Formula, Case, Functional, Result
reaction Rh(Me-amd)* → Rh(CH3NC(CH3)NCH2)* + H* on Rh(111), "Me-amd: N,N'-dimethylacetamidinate", rev-vdW-DF2, "TS C···H distance (bond cleavage) 1.44 Å; ν‡ (magnitude of the imaginary frequency, fixed slab) 789 cm⁻¹; net QTAIM charge on the adsorbate in the transition state -0.24 e; ZPE correction to the forward barrier -0.17 eV"
the reaction cyclo[C(CH(CH3)2)CHCHC(CH3)(O)CHCH]* → cyclo[C(CH(CH3)2)CHCC(CH3)(O)CHCH]* + H* on Ru(10-15), -, rev-vdW-DF2, "TS C···H distance (bond cleavage) 1.55 Å; ν‡ (magnitude of the imaginary frequency, fixed slab) 872 cm⁻¹; net QTAIM charge on the adsorbate in the transition state -1.10 e; ZPE correction to the forward barrier -0.17 eV"
elementary step CH2CHCHCHO* + * → CH2CHCHCO* + H* on Ir(211), -, rev-vdW-DF2, "TS C···H distance (bond cleavage) 1.34 Å; ν‡ (magnitude of the imaginary frequency, fixed slab) 110 cm⁻¹; net QTAIM charge on the adsorbate in the transition state -0.22 e; ZPE correction to the forward barrier -0.13 eV"
the reaction CH3C(CH2)CH2* + O* → CH3C(CH)CH2* + OH* on Mo(110), -, rev-vdW-DF2, "TS C···H distance (bond cleavage) 1.55 Å; H-O bond length in the transition state (forming bond) 1.22 Å; ν‡ (magnitude of the imaginary frequency, fixed slab) 1428 cm⁻¹; net QTAIM charge on the adsorbate in the transition state -1.82 e; ZPE correction to the forward barrier -0.13 eV"